Calculated properties

| crystal | space group | system | method | theoretical band-gap energy [eV] |
|---|---|---|---|---|
| Sc$_2$Mg$_3$Ge | Pm, monoclinic | on the lattice of Sc2Pb3Ge | DFT-r2SCAN | 0.00 |
| MgCdZnSe$_3$ | P6$_3$mc, hexagonal | at 1.5 GPa | GW (G0W0 from HSE06) | 2.69 |
| SrCa2Ni9 | R-3m | - | DFT-r2SCAN | 0.00 |
| ZnGaAsS | R3m, rhombohedral | -0.8% biaxial strain in the (0001) plane | MS0 | 1.36 |
| NbTaGe | I4/mmm, tetragonal | - | SCAN+rVV10 | 0.00 |
| CsKMoBr$_6$ | F-43m, cubic | - | PBEsol+DMFT | 0.00 |
| La2RhPt3Si4 | P-4m2 | - | BEEF-vdW | 0.00 |
| CaAg$_2$Si$_2$ | I4/mmm, tetragonal | +2.4% biaxial strain in the (100) plane, other dimensions held | DFT-r2SCAN | 0.00 |
| C$_2$N$_2$Se$_3$ | Pnma, orthorhombic | - | HSE06+D3(BJ) | 2.93 |
| HfAlGe | Cmcm, orthorhombic | +0.75% biaxial strain in the (001) plane | DFT-PBEsol | 0.00 |
| ZnN$_2$ | C2/m, monoclinic | - | DFT-HSE06 | 0.00 |
| yttrium titanium tantalum oxide | P-31c, trigonal | - | DFT-HSE06 | 5.04 |